Simulation summary

compound; space group; theory; result
orthorhombic distrontium germanide(001) surface; -; r²SCAN; γ_surf 0.57 J m-2
AgSi₃Tb₂(102) surface; Fmmm; r²SCAN; work function φ 3.99 eV
CaIr₄Y(311) surface; F4̄3m; r2SCAN+rVV10; γ_surf 2.25 J m-2
alpha-copper metavanadate(011̄) surface; -; r2SCAN+U+rVV10; ionization potential (IP) 8.35 eV